Computed values

At the DFT-r2SCAN level, Ta substituting for Ti (site 3 of 3) in ZrTi3O8 [Pm] (1 in 6) shows a cell length a of 6.157 Å, a unit cell dimension b of 3.878 Å, a ⟨d⟩ from the doped site to its 5 NNs of 1.928 Å and a change in average atomic volume of 3.272 %.